With DFT-PBEsol, we obtain for a (010)-oriented surface of ZrTiGe2 [Amm2, No. 38] (film thickness 7.7 Å) a DOS near E_F (about ±0.2 eV) of 0.798 states/eV per atom. With DFT-PBE, we obtain for a (110)-oriented surface of bcc Fe (film thickness 7.9 Å) a DOS near E_F (about ±0.2 eV) of 1.224 states/eV per atom, a spin polarisation near the Fermi level of 20.02 % and a highest spin magnetic moment among all atomic sites of 2.483 μB.